## Cr(C$_{2}$H$_{8}$NO)(OH)(H$_{2}$O)$_{4}$³⁺ (aq), octahedral, quartet, ligand bound by 1 alcohol OH, protonated at amine N and coordinated alcohol O; ligand, in any protonation state: ethanolamine
B3LYP-D4/C-PCM with 12 explicit outer waters results
mean bond length from Cr to the ligand's alcohol OH: 2.004 Å
mean Cr–O(hydroxido) bond length: 1.910 Å
average chromium–water bond length: 2.022 Å
no. of H-bonds donated to outer H₂O: 10
number of solute–outer water hydrogen bonds with the solute as acceptor: 1